K2BaCd2Se4 (C2/m) | PET-OMat-S (machine-learned potential) | B0: 17 GPa
C6H8Cl2N2Pd (P2/c) | HSE06 | calculated direct gap Eg,dir: 2.947 eV
In3GaAs3Sb (Amm2) | HSE06 | calculated direct gap Eg,dir: 0.338 eV | harmonic average of the effective mass of holes over crystal directions: 0.061 m0 | VRH shear modulus G: 30.97 GPa | Young's modulus (Voigt–Reuss–Hill average): 78.57 GPa | ν_VRH: 0.268 | Vickers hardness HV from an empirical formula: 4.677 GPa
Ba4Au2BiP (Pmmm) | r2SCAN | lowest optical-branch frequency at the BZ center (negative for an imaginary mode): 34.07 cm⁻¹